crystal, space group, system, functional, remark, total magnetic moment per cell [Bohr magnetons], largest local magnetic moment (spin contribution) [Bohr magnetons]
KNbO3, No. 99, "Hf_Nb, 1-in-6 replacement", TM, "doubtful: the moment doesn't fit the electron count, so bands are partly filled on this k-mesh", 0.541, 0.046